With TASK, we obtain for a near-interfacial O_i defect in a heterostructure of HfO$_{2}$/SiO$_{2}$ on Si$_{0.75}$Ge$_{0.25}$(001) epitaxially strained to Si (0.9 Å into amorphous SiO$_{2}$ from interface 1, the upper Si$_{0.75}$Ge$_{0.25}$(001) face against SiO$_{2}$, bonded to 2 Si at charge 0 and to 2 Si at charge -2) (remark: one site in one model; one charge is only metastable; its rebonding leaves an atom further out short of a bond; the defect moves or rebonds away from this site; not converged with the cell's size; its depth differs with its charge; the same calculation in HSE06 missed its lab check) a trap energy E$_{T}$ − E$_{V}$ for the 0/-2 transition, with respect to the Si$_{0.75}$Ge$_{0.25}$ valence band of -0.68 eV and a trap energy E$_{T}$ − E$_{V}$ for the -1/-2 transition, with respect to the Si$_{0.75}$Ge$_{0.25}$ valence band of -1.86 eV. Calculations on N on Si's site near the interface of pseudomorphic Si0.75Ge0.25 on Si(001) (distance into Si$_{0.75}$Ge$_{0.25}$ from interface 1: 7.9 Å, first coordination shell of 1 Ge and 3 Si) with r2SCAN (remark: one site in one model; one charge is only metastable; the same calculation in HSE06 missed its lab check) yield a trap energy E$_{T}$ − E$_{V}$ for the +1/0 transition, with respect to the Si$_{0.75}$Ge$_{0.25}$ valence band of -0.11 eV. With HISS, we obtain for a regular Si-Si bond with an added H atom near the SiO$_{2}$/Si$_{0.75}$Ge$_{0.25}$(001) interface, Si$_{0.75}$Ge$_{0.25}$ strained to Si (1.5 Å from interface 1 on the Si$_{0.75}$Ge$_{0.25}$ side) (remark: one site in one model; the passivant doesn't stay bonded at the defect; the defect moves or rebonds away from this site; the same calculation in HSE06 missed its lab check) a trap energy E$_{T}$ − E$_{V}$ for the +1/0 transition, with respect to the Si$_{0.75}$Ge$_{0.25}$ valence band of 0.17 eV and a trap energy E$_{T}$ − E$_{V}$ for the 0/-1 transition, with respect to the Si$_{0.75}$Ge$_{0.25}$ valence band of 1.07 eV.